baddeleyite (ZrO2), Ta(Zr)–Y(Zr) complex, most stable configuration of each charge state
functional: r2SCAN
remark: the supercell may bias an open shell's anisotropy; not checked against measurements
slope of defect formation energy vs. (001) biaxial tensile strain, charge state -1, Fermi level at VBM: -84 meV/%
rate of change of formation energy with axial tensile strain, stress applied along [100] only, charge -1, electron chemical potential at the valence band maximum: -61 meV/%

monoclinic HfO2 (P21/c, no. 14), Lu(Hf)–W(Hf) complex, most stable configuration of each charge state
functional: r2SCAN
remark: the supercell may bias an open shell's anisotropy; not checked against measurements
slope of defect formation energy vs. (001) biaxial tensile strain, charge state -1, Fermi level at VBM: -74 meV/%
rate of change of formation energy with axial tensile strain, stress applied along [100] only, charge -1, electron chemical potential at the valence band maximum: -63 meV/%

β-Ga2O3, Be(Ga)–Fe(Ga) complex, most stable configuration of each charge state
functional: HSE06
remark: the supercell may bias an open shell's anisotropy; not checked against measurements
slope of defect formation energy vs. (001) biaxial tensile strain, charge state -1, Fermi level at VBM: 84 meV/%
rate of change of formation energy with axial tensile strain, stress applied along [100] only, charge -1, electron chemical potential at the valence band maximum: 3 meV/%

α-quartz SiO2 (P3221, no. 154), C(O)–Cu(i) complex, most stable configuration of each charge state
functional: HSEsol
remark: the supercell may bias an open shell's anisotropy; not checked against measurements
strain derivative of the formation energy in charge state 0 under tensile biaxial strain in the (001) plane: -104 meV/%
lowest slope of formation energy vs. tensile strain among defect orientations, uniaxial stress along [100], charge 0: -64 meV/%
dE_f/dε for uniaxial stress ∥ [100] (ε > 0 in tension, q = 0, max. over orientations): -37 meV/%

beta-Si3N4, Ti(Si)–V(N) complex, most stable configuration of each charge state
functional: r2SCAN
remark: the supercell may bias an open shell's anisotropy; not checked against measurements
strain derivative of the formation energy in charge state 0 under tensile biaxial strain in the (001) plane: -16 meV/%
lowest slope of formation energy vs. tensile strain among defect orientations, uniaxial stress along [100], charge 0: -19 meV/%
dE_f/dε for uniaxial stress ∥ [100] (ε > 0 in tension, q = 0, max. over orientations): 5 meV/%

alpha-Al2O3 (R-3c), Hf on Al's site next to La on Al's site, in its lowest form at each charge
functional: HSE06
remark: the supercell may bias an open shell's anisotropy; not checked against measurements
strain derivative of the formation energy in charge state 0 under tensile biaxial strain in the (001) plane: -994 meV/%
strain coefficient of the formation energy for uniaxial stress along [100], tension positive, charge state q = 0: -348 meV/%

hexagonal GeO2, Hf(Ge)–N(O) complex, most stable configuration of each charge state
functional: r2SCAN
remark: the pair may not be bound; the supercell may bias an open shell's anisotropy; not checked against measurements
strain derivative of the formation energy in charge state 0 under tensile biaxial strain in the (001) plane: -69 meV/%
lowest slope of formation energy vs. tensile strain among defect orientations, uniaxial stress along [100], charge 0: -48 meV/%
dE_f/dε for uniaxial stress ∥ [100] (ε > 0 in tension, q = 0, max. over orientations): 12 meV/%

rocksalt MgO, Sc(Mg)–V(O) complex, most stable configuration of each charge state
functional: HSE06
remark: the supercell may bias an open shell's anisotropy; not checked against measurements
min. slope of formation energy vs. (001) biaxial tensile strain across orientational variants of the defect, charge 0: -133 meV/%
upper bound over defect orientations of the formation energy change per unit tensile biaxial strain in the (001) plane, defect charge 0: -68 meV/%
lowest slope of formation energy vs. tensile strain among defect orientations, uniaxial stress along [110], charge 0: -64 meV/%
dE_f/dε for uniaxial stress ∥ [110] (ε > 0 in tension, q = 0, max. over orientations): -32 meV/%

rutile SnO2 (P42/mnm), N on O's site next to Sb on Sn's site, in its lowest form at each charge
functional: HSE06
remark: the supercell may bias an open shell's anisotropy; not checked against measurements
slope of defect formation energy vs. (001) biaxial tensile strain, charge state +1, Fermi level at VBM: 4 meV/%
rate of change of formation energy with axial tensile strain, stress applied along [100] only, charge +1, electron chemical potential at the valence band maximum: 1 meV/%

hexagonal La2O3, F(O)–V(O) complex, most stable configuration of each charge state
functional: r2SCAN
remark: the spin is unsure; the supercell may bias an open shell's anisotropy; not checked against measurements
slope of defect formation energy vs. (001) biaxial tensile strain, charge state -2, Fermi level at VBM: -209 meV/%
rate of change of the formation energy with uniaxial-stress tensile strain along [100], q = -2, Fermi energy at the valence band edge, lowest value over orientations: -46 meV/%
max. dE_f/dε over orientations (uniaxial stress ∥ [100], tensile ε > 0, q = -2, EF = E_VBM): -28 meV/%

HfZrO4 (Pc, no. 7), N(O)–Ta(Hf) complex, alloy with ordered site occupancies, energetically preferred defect structure taken separately for each charge
functional: DD-r2SCAN
remark: the supercell may bias an open shell's anisotropy; not checked against measurements
slope of defect formation energy vs. (001) biaxial tensile strain, charge state -1, Fermi level at VBM: -7 meV/%
rate of change of formation energy with axial tensile strain, stress applied along [100] only, charge -1, electron chemical potential at the valence band maximum: 33 meV/%

bixbyite In2O3 (Ia-3, no. 206), Ga(In)–O(i) complex, most stable configuration of each charge state
functional: HSE06
remark: the supercell may bias an open shell's anisotropy; not checked against measurements
minimum dE_f/dε over defect orientations for biaxial tensile strain in the (001) plane, q = +1, EF at the VBM: -40 meV/%
maximum dE_f/dε over defect orientations for biaxial tensile strain in the (001) plane, q = +1, EF at the VBM: 22 meV/%
rate of change of the formation energy with uniaxial-stress tensile strain along [110], q = +1, Fermi energy at the valence band edge, lowest value over orientations: -60 meV/%
max. dE_f/dε over orientations (uniaxial stress ∥ [110], tensile ε > 0, q = +1, EF = E_VBM): 33 meV/%

cubic Y2O3, F(O)–Zr(Y) complex, most stable configuration of each charge state
functional: r2SCAN
remark: the supercell may bias an open shell's anisotropy; not checked against measurements
minimum dE_f/dε over defect orientations for biaxial tensile strain in the (001) plane, q = +1, EF at the VBM: 7 meV/%
maximum dE_f/dε over defect orientations for biaxial tensile strain in the (001) plane, q = +1, EF at the VBM: 32 meV/%
rate of change of the formation energy with uniaxial-stress tensile strain along [110], q = +1, Fermi energy at the valence band edge, lowest value over orientations: -15 meV/%
max. dE_f/dε over orientations (uniaxial stress ∥ [110], tensile ε > 0, q = +1, EF = E_VBM): 41 meV/%

cuprite Cu2O, N(O)–N(O) complex, most stable configuration of each charge state
functional: r2SCAN
remark: the supercell may bias an open shell's anisotropy; not checked against measurements
minimum dE_f/dε over defect orientations for biaxial tensile strain in the (001) plane, q = -1, EF at the VBM: -16 meV/%
maximum dE_f/dε over defect orientations for biaxial tensile strain in the (001) plane, q = -1, EF at the VBM: 17 meV/%
rate of change of the formation energy with uniaxial-stress tensile strain along [110], q = -1, Fermi energy at the valence band edge, lowest value over orientations: -3 meV/%
max. dE_f/dε over orientations (uniaxial stress ∥ [110], tensile ε > 0, q = -1, EF = E_VBM): 3 meV/%

alpha-CaF2, O(F)–V(F) complex, most stable configuration of each charge state
functional: r2SCAN
remark: the supercell may bias an open shell's anisotropy; not checked against measurements
minimum dE_f/dε over defect orientations for biaxial tensile strain in the (001) plane, q = +1, EF at the VBM: -25 meV/%
maximum dE_f/dε over defect orientations for biaxial tensile strain in the (001) plane, q = +1, EF at the VBM: -17 meV/%
rate of change of the formation energy with uniaxial-stress tensile strain along [110], q = +1, Fermi energy at the valence band edge, lowest value over orientations: -11 meV/%
max. dE_f/dε over orientations (uniaxial stress ∥ [110], tensile ε > 0, q = +1, EF = E_VBM): 2 meV/%

cubic ZnS, Na(Zn)–V(Zn) complex, most stable configuration of each charge state
functional: HSE06
remark: the pair may not be bound; not checked against measurements
minimum dE_f/dε over defect orientations for biaxial tensile strain in the (001) plane, q = -3, EF at the VBM: -33 meV/%
maximum dE_f/dε over defect orientations for biaxial tensile strain in the (001) plane, q = -3, EF at the VBM: -12 meV/%
rate of change of the formation energy with uniaxial-stress tensile strain along [110], q = -3, Fermi energy at the valence band edge, lowest value over orientations: -22 meV/%
max. dE_f/dε over orientations (uniaxial stress ∥ [110], tensile ε > 0, q = -3, EF = E_VBM): -1 meV/%